Calculated properties

* Y₆SbAs₂S₃ (C2/m): r2SCAN unscreened plasma energy of free electrons 4.00 eV, least unscreened plasma energy over polarisations 3.54 eV, lowest plasmon 1.60 eV, width of clear window above plasmon 0.00 eV, sunlight absorbed by an opaque piece 55 %, daylight through a 10 nm film 66 %